{"compound": "low-density amorphous InGaZnO₄ (4.75 g/cm³)", "system": "O atom (bonded to 2 In, 1 Ga and 1 Zn; 2.91 Å from the defect) at an O vacancy (charge +2; the missing O was bonded to 3 In and 1 Ga; nearest metals In at 2.4 Å, In at 2.6 Å, Ga at 2.7 Å, In at 3.0 Å and Zn at 3.6 Å)", "method": "DFT-r2SCAN", "remark": "not checked against measurements; a learned potential made the glass; the structure isn't a minimum in HSE06; includes a lasting rearrangement of the glass; without the cell's charged background, about 0.2 eV higher per unit of positive charge; with the core hole its sign may differ", "O 1s BE shift (initial state only) vs. mean O BE of the defect-free film [eV]": 0.37, "defect-induced initial-state shift in the O 1s binding energy of the same atom [eV]": 0.40}
{"compound": "am-Ga₂O₃", "system": "O atom (bonded to 3 Ga; 3.83 Å from the defect) at an O vacancy (charge +2; the missing O was bonded to 3 Ga; nearest metals Ga at 2.6 Å, Ga at 2.8 Å, Ga at 2.8 Å, Ga at 3.0 Å and Ga at 3.2 Å)", "method": "DFT-r2SCAN", "remark": "not checked against measurements; a learned potential made the glass; without the cell's charged background, about 0.2 eV higher per unit of positive charge; with the core hole its sign may differ", "O 1s BE shift (initial state only) vs. mean O BE of the defect-free film [eV]": -0.07, "defect-induced initial-state shift in the O 1s binding energy of the same atom [eV]": 0.06}